Calculated properties

Calculations on B3 Pd1 (P-6m2, #187) with r2SCAN+SOC yield an atomic volume of 8.7 Å^3/atom.
With PET-OMAD-S (machine-learned potential), we obtain for Na2 P2 Pt1 (Cmcm, #63) (remark: without LO-TO splitting) a top zone-centre optical mode of 457 cm⁻¹.
Calculations on Be4 S2 Se3 Zn1 (Imm2, #44) with GGA-PBEsol yield a calculated Eg (direct) of 2.232 eV.
Calculations on In1 Sb1 (uniaxial strain ε = +2.4% along [110]) with PET-MAD-S 1.6 (machine-learned potential) yield an elastic strain energy of 3.322 meV atom⁻¹ and an applied uniaxial stress (σ > 0 for tension) of 1.326 GPa.